Computed values

At the r²SCAN level, a CoSi3/a-HfO2 stack (remark: a learned potential made the glass; this method failed a lab check: effective work function on HfO₂) shows an effective work function of 3.84 eV.
According to r²SCAN, an AuMg/a-Al2O3 stack (remark: a learned potential made the glass; this method failed a lab check: effective work function on HfO₂) has an effective work function of 3.44 eV.
According to r²SCAN, an AuCr/a-SiO2 stack (remark: a learned potential made the glass) has an effective work function of 4.32 eV, a work function of the parted electrode of 4.63 eV and a unrelaxed work of separation of 0.242 J/m².
At the r²SCAN level, IrTa on amorphous ZrO2 (remark: a learned potential made the glass; this method failed a lab check: effective work function on HfO₂) shows an effective work function of 4.10 eV.
At the r²SCAN level, a CaIr/a-SiO2 stack (remark: a learned potential made the glass) shows an effective work function of 3.04 eV, a work function of the parted electrode of 2.63 eV and a unrelaxed work of separation of 2.03 J/m².
According to r²SCAN, an Al/a-HfSiO4 stack (remark: a learned potential made the glass; this method failed a lab check: effective work function on HfO₂) has an effective work function of 3.91 eV.
According to r²SCAN, a Pt3Ni/a-Al2O3 stack (remark: a learned potential made the glass; this method failed a lab check: effective work function on HfO₂) has an effective work function of 5.11 eV.
According to r²SCAN, NbW on amorphous SiO2 (remark: a learned potential made the glass) has an effective work function of 3.80 eV, a work function of the parted electrode of 3.72 eV and a unrelaxed work of separation of 2.21 J/m².
According to r²SCAN, Sc on amorphous Al2O3 (remark: a learned potential made the glass; this method failed a lab check: effective work function on HfO₂) has an effective work function of 3.47 eV.
According to r²SCAN, V3Ni on amorphous Al2O3 (remark: a learned potential made the glass; this method failed a lab check: effective work function on HfO₂) has an effective work function of 4.05 eV.
According to r²SCAN, an AgIr/a-Al2O3 stack (remark: a learned potential made the glass; this method failed a lab check: effective work function on HfO₂) has an effective work function of 4.22 eV.
According to r²SCAN, a Ca3Hf/a-Al2O3 stack (remark: a learned potential made the glass; this method failed a lab check: effective work function on HfO₂) has an effective work function of 3.27 eV.
According to r²SCAN, a Sc3Ca/a-HfO2 stack (remark: a learned potential made the glass; this method failed a lab check: effective work function on HfO₂) has an effective work function of 3.33 eV.
At the r²SCAN level, Pt3Bi on amorphous Al2O3 (remark: a learned potential made the glass; this method failed a lab check: effective work function on HfO₂) shows an effective work function of 4.49 eV.
At the r²SCAN level, Bi3Ni on amorphous HfO2 (remark: a learned potential made the glass; this method failed a lab check: effective work function on HfO₂) shows an effective work function of 4.44 eV.
At the r²SCAN level, a PbZr/a-Al2O3 stack (remark: a learned potential made the glass; this method failed a lab check: effective work function on HfO₂) shows an effective work function of 4.09 eV.
At the r²SCAN level, a NiSb/a-HfO2 stack (remark: a learned potential made the glass; this method failed a lab check: effective work function on HfO₂) shows an effective work function of 4.81 eV.
According to r²SCAN, a BiCo/a-ZrO2 stack (remark: a learned potential made the glass; this method failed a lab check: effective work function on HfO₂) has an effective work function of 4.24 eV.
According to r²SCAN, a SrTl/a-HfO2 stack (remark: a learned potential made the glass; this method failed a lab check: effective work function on HfO₂) has an effective work function of 3.32 eV.
According to r²SCAN, CoTl on amorphous ZrO2 (remark: a learned potential made the glass; this method failed a lab check: effective work function on HfO₂) has an effective work function of 4.06 eV.
At the r²SCAN level, W3Re on amorphous Al2O3 (remark: a learned potential made the glass; this method failed a lab check: effective work function on HfO₂) shows an effective work function of 4.16 eV.
According to r²SCAN, an IrTl/a-HfO2 stack (remark: a learned potential made the glass; this method failed a lab check: effective work function on HfO₂) has an effective work function of 4.05 eV.
At the r²SCAN level, AlCa on amorphous HfO2 (remark: a learned potential made the glass; this method failed a lab check: effective work function on HfO₂) shows an effective work function of 3.17 eV.
At the r²SCAN level, a SbW/a-SiO2 stack (remark: a learned potential made the glass) shows an effective work function of 4.40 eV, a work function of the parted electrode of 4.41 eV and a unrelaxed work of separation of 0.029 J/m².
According to r²SCAN, AlLu on amorphous Al2O3 (remark: a learned potential made the glass; this method failed a lab check: effective work function on HfO₂) has an effective work function of 3.54 eV.
According to r²SCAN, a Hf3Pd/a-ZrO2 stack (remark: a learned potential made the glass; this method failed a lab check: effective work function on HfO₂) has an effective work function of 3.72 eV.
At the r²SCAN level, a W3Ni/a-ZrO2 stack (remark: a learned potential made the glass; this method failed a lab check: effective work function on HfO₂) shows an effective work function of 4.11 eV.
According to r²SCAN, La3Co on amorphous HfO2 (remark: a learned potential made the glass; this method failed a lab check: effective work function on HfO₂) has an effective work function of 3.22 eV.
At the r²SCAN level, a Nb3Al/a-Al2O3 stack (remark: a learned potential made the glass; this method failed a lab check: effective work function on HfO₂) shows an effective work function of 3.92 eV.
According to r²SCAN, a Ti3Ru/a-Al2O3 stack (remark: a learned potential made the glass; this method failed a lab check: effective work function on HfO₂) has an effective work function of 3.67 eV.
According to r²SCAN, PbW on amorphous HfO2 (remark: a learned potential made the glass; this method failed a lab check: effective work function on HfO₂) has an effective work function of 4.13 eV.
At the r²SCAN level, a WZn/a-HfO2 stack (remark: a learned potential made the glass; this method failed a lab check: effective work function on HfO₂) shows an effective work function of 3.85 eV.